DFT results

compound & system & method & remark & result \\
\hline
Si(100)-(2×1):H with one H on each dimer atom & etch step (*Ge)2(*GeH)SiF + HF(g) + H2O(g) → (*Ge)(*GeH)SiF2 + *GeH + H2O(g) (HF breaking the Si-Ge back bond, with H2O as the proton's relay; Ge in place of three of the site's Si neighbours), periodic surface cell, 1.18 nm² in area & r²SCAN+rVV10 & - & zero-point energy correction to the co-adsorption energy of the reactant pair before reaction 0.18 eV; zero-point contribution to the reaction energy with reactants and products both at infinite separation 0.01 eV \\
amorphous InGaZnO₄ (6.9 OH/nm²) & etch step *Zn + *OH + HF(g) + H2O(g) → *Zn-F + H2O(g) + H2O(g) (HF turning OH into H2O, with H2O as the proton's relay, with its F going to Zn), periodic surface cell, 1.16 nm² in area & r²SCAN+rVV10 & one patch of a glass that a learned potential made; the surface is metastable, as it has a lower form & zero-point energy correction to the co-adsorption energy of the reactant pair before reaction 0.16 eV; zero-point contribution to the reaction energy with reactants and products both at infinite separation -0.01 eV \\
F/SiO₂(0001) (α-quartz, F coverage 9.7 nm⁻²) & etch step (*O)SiF3 + HF(g) + H2O(g) → *OH + H2O(g) + SiF4(g) (HF breaking the last Si-O back bond, with H2O as the proton's relay; once the site has reacted with 1 HF), simulation box with 1.44 nm² in-plane area & r²SCAN+rVV10 & - & zero-point contribution to the pre-reaction co-adsorption energy of the two molecules 0.16 eV; ZPE contribution to the overall reaction energy (reactants and products both separated) 0.07 eV \\
GaN(0001), with three Cl for every four top Ga atoms & etch step *GaCl2 + *N + HF(g) + HF(g) → *GaCl2-F + *N-H + HF(g) (HF splitting its H-F bond over GaCl2 and N, with a second HF as the proton's relay), periodic surface cell, 1.05 nm² in area & r²SCAN+rVV10 & the polar slab has an unscreened field & zero-point energy correction to the co-adsorption energy of the reactant pair before reaction 0.08 eV \\